Computed values

formula, symmetry, system, method, result
(001) MgAg2 surface, Immm, 8.8 Å thick film, DFT-LDA, electronic DOS in a window of about ±0.2 eV centered on the Fermi energy 0.296 states/eV per atom
(100) RbNaLi2O2 surface, Pmn2_1, 5.2 Å thick film, SCAN, ionization energy 2.74 eV
cubic aluminum phosphide, -, -, GGA-PBEsol, mean atomic volume 20.5 Å³ per atom
CdZnSe2, P-4m2, "neutral cadmium monovacancy, 32-atom simulation cell", GGA-PBEsol, "avg. 1NN radial relaxation around the defect (+ outward, − inward) -0.228 Å; largest displacement magnitude among host-lattice atoms 0.252 Å"